CuLiN2Sr2 (space group #12) by r2SCAN+rVV10 -> calculated minimum direct band gap 0.69 eV